First-principles data

Q: What does HSE06 give for alpha-zinc borate phosphate?
A: The calculated bandgap is 5.31 eV.

Q: What does r2SCAN give for Al2 Ir2 Rh1 Sn1 Y3 (Amm2)?
A: The calculated bandgap is 0.00 eV.

Task: estimate the HSE06 result for Fe1 Pd6 Pt1 (P4/mmm).
Answer: calculated bandgap 0.00 eV

Q: What does HSE06 give for Ag2 Ba1 S1 Se3 V1 (P1)?
A: The calculated bandgap is 0.10 eV.

Task: estimate the HSE06 result for Ag1 B2 F8 Pd1 (C2/m).
Answer: calculated bandgap 3.37 eV

Task: estimate the HSE06 result for NaCl-type neodymium phosphide (remark: 4f levels left out).
Answer: calculated bandgap 0.00 eV

Q: What does HSE06 give for Ga1 Sb2 Zn1 (I-42d)?
A: The calculated bandgap is 0.00 eV.

Task: estimate the HSE06 result for La6 O12 Re1 (R-3).
Answer: calculated bandgap 1.58 eV

Q: What does r2SCAN give for C1 Hf3 In1 (Cmcm)?
A: The calculated bandgap is 0.00 eV.

Q: What does HSE06 give for Au1 Ce1 Sn1 (P6_3/mmc)?
A: The calculated bandgap is 0.00 eV.

Task: estimate the HSE06 result for Rb4Fe2S5 (P-1).
Answer: calculated bandgap 2.53 eV

Q: What does HSE06 give for Sr2Fe2(PO4)3F2 (P-1)?
A: The calculated bandgap is 0.73 eV.

Q: What does r2SCAN give for Co1 Ga2 Mn1 (I4/mmm)?
A: The calculated bandgap is 0.00 eV.

Q: What does HSE06 give for alpha-cadmium sulfate (Pmn2_1)?
A: The calculated bandgap is 5.26 eV.

Q: What does HSE06 give for Rb2UO2I4 (C2/m)?
A: The calculated bandgap is 2.47 eV.

Q: What does HSE06 give for La3 Rh1 Sn2 (Pnma)?
A: The calculated bandgap is 0.00 eV.